Simulation summary

[HISS] low quartz (silicon(IV) oxide), Re at the Si position, μ_tot(q = +2) = 1 μB, μ_tot(q = +1) = 2 μB (remark: such values missed their lab check): vertical emission energy for radiative electron capture at charge state +2 = 5.68 eV, vertical defect-to-conduction-band transition energy, initial charge +1 = 8.37 eV, vertical emission energy for radiative hole capture at charge state +1 = 0.60 eV, vertical optical transition energy for hole ionization at q = +2 = 3.30 eV
[r²SCAN] m-hafnium dioxide, Br at the O position, on O bonded to 3 Hf at 2.08 Å on average, magnetization 1 μB per cell at charge +2 and 0 μB per cell at charge +1 (remark: it has rearranged away from the named sites; one charge is never the lowest (negative U); such energies were too low in their lab check): vertical emission energy for radiative electron capture at charge state +2 = 3.38 eV
[DD-r²SCAN] beta-trisilicon tetranitride, Au at the Si position, μ_tot(q = +1) = 2 μB, μ_tot(q = 0) = 1 μB (remark: the spin is unsure; such values missed their lab check): vertical emission energy for radiative electron capture at charge state +1 = 5.44 eV, vertical defect-to-conduction-band transition energy, initial charge 0 = 6.68 eV, vertical emission energy for radiative hole capture at charge state 0 = 0.28 eV, vertical optical transition energy for hole ionization at q = +1 = 1.51 eV
[r²SCAN] wurtzite GaN (space group P63mc), Rh on Ga's site, net spin 0 μB at charge +2 and 1 μB at charge +1 (remark: such energies were too low in their lab check): vertical emission energy for radiative electron capture at charge state +2 = 1.30 eV, vertical defect-to-conduction-band transition energy, initial charge +1 = 2.34 eV, vertical optical transition energy for hole ionization at q = +2 = 1.07 eV